Computed values

formula  space group  theory  remark  result
SrZrCl6  R-3  r²SCAN  -  non-SOC r2SCAN band gap 4.02 eV
BaNi₂Si  Pmmn  r²SCAN  metallic, and in good metals electrons carry most of the heat  Wiedemann–Franz electronic thermal conductivity at 300 K 40 W/m·K; bulk/shear modulus ratio 2.85; P-wave velocity V_P 4.15 km/s; sound velocity v_T (shear mode) 2.03 km/s; average acoustic velocity 2.28 km/s; Debye temp. 251 K; glass limit of κ_lat 0.62 W/m·K